r2SCANh predicts that Sr3Ca5Ni2S12 (R32) (-2.4% biaxial strain in the (11-20) plane) has a computed electronic band gap of 0.91 eV.

DFT-PBEsol predicts that hexagonal Zr2RuSi3 (P63/mmc) has a computed electronic band gap of 0.00 eV.

DFT-PBEsol gives orthorhombic CaAgSb (Pnma) a computed electronic band gap of 0.00 eV.

sX-LDA predicts that orthorhombic WGeO4 (Pnna) ((001) biaxial strain, ε = +2%) has a computed electronic band gap of 1.66 eV.